Calculated properties

At the hybrid DFT (HSE06) level, Li$_{3}$CuCl$_{4}$(11$\bar{2}$0) surface [No. 160] (7.6-Å-thick slab) shows a theoretical VBM–CBM gap of 4.21 eV.
At the DFT (PBEsol) level, the point defect Si$_\text{Sb}$ in Ba$_{2}$Sr$_{2}$Sb$_{2}$O [No. 139] (substitution level 1/10) (remark: doubtful) shows a substitutional energy of 2.50 eV.